DFT results

| Formula | Space group | System | Functional | Result |
|---|---|---|---|---|
| PbTiO2Te | P4/mmm | - | DFT (PBE) | bulk modulus 87 GPa |
| RuAl2 | I4/mmm | - | MACE-MPA-0 (machine-learned potential) | shear modulus (Hill average) 113.5 GPa; Young's modulus (Hill average) 280.1 GPa; elastic constant C11 273.3 GPa; elastic constant C12 127.4 GPa; elastic constant C13 113.2 GPa; elastic constant C33 322.1 GPa |
| hexagonal SmTe (samarium monotelluride) | P63/mmc | NiAs-type before relaxation | DFT-LDA | density of states within about 0.2 eV of the Fermi level 4.975 states/eV per atom; mean Fermi velocity 0.268 10⁵ m/s; spin polarisation near the Fermi level 97.64 %; largest spin moment on one atom 5.583 μB; energy relative to the rocksalt structure 90.19 meV/atom |
| cubic CdCa3Rb4Cl12 | Im-3m | ε_[001] = +1.5%, uniaxial | HSE06@PBE | calculated smallest direct gap 6.146 eV |